Computed values

EuCdBi2 in I4/mmm; r²SCAN+rVV10; electronic density of states N(EF) with SO coupling: 0.38 per eV per atom
Ru2ZnSb in Fm-3m; r²SCAN; electronic density of states N(EF) with SO coupling: 0.31 per eV per atom
ordered Hf0.5Ti0.5Te2 in P2/m; r²SCAN+rVV10; electronic density of states N(EF) with SO coupling: 0.36 per eV per atom
FePtCu in Imm2; r²SCAN; electronic density of states N(EF) with SO coupling: 0.50 per eV per atom; E_coh with spin-orbit coupling: 4.75 eV/atom
NbWNi6 in Pmm2; r²SCAN; electronic density of states N(EF) with SO coupling: 0.56 per eV per atom; E_coh with spin-orbit coupling: 5.34 eV/atom
Y8PtGe3Te4 in R-3m; r²SCAN+rVV10; electronic density of states N(EF) with SO coupling: 0.23 per eV per atom
Ta11W in Cmmm; r²SCAN; electronic density of states N(EF) with SO coupling: 1.19 per eV per atom; E_coh with spin-orbit coupling: 7.53 eV/atom
V2NiPt9 in P4/mmm; r²SCAN; electronic density of states N(EF) with SO coupling: 0.92 per eV per atom; E_coh with spin-orbit coupling: 5.40 eV/atom
Zr4RuBi2 in I4/mcm; r²SCAN; electronic density of states N(EF) with SO coupling: 0.76 per eV per atom
HfIr7 in Fm-3m; r²SCAN; electronic density of states N(EF) with SO coupling: 0.63 per eV per atom; E_coh with spin-orbit coupling: 6.75 eV/atom
Sr2ZrPt4Ga3 in P-4m2; r²SCAN; electronic density of states N(EF) with SO coupling: 0.66 per eV per atom
RhIr2Ga3 in P4/mmm; r²SCAN; electronic density of states N(EF) with SO coupling: 0.26 per eV per atom
Mg2Pt3Zn in Cmmm; r²SCAN; electronic density of states N(EF) with SO coupling: 0.21 per eV per atom; E_coh with spin-orbit coupling: 4.17 eV/atom
CaYbAsCl in R3m; r²SCAN+rVV10; electronic density of states N(EF) with SO coupling: 0.98 per eV per atom
HfTiRu in Amm2; r²SCAN; electronic density of states N(EF) with SO coupling: 0.70 per eV per atom; E_coh with spin-orbit coupling: 6.13 eV/atom
CsAmCdPo3 in Cmcm; r²SCAN+rVV10; electronic density of states N(EF) with SO coupling: 0.55 per eV per atom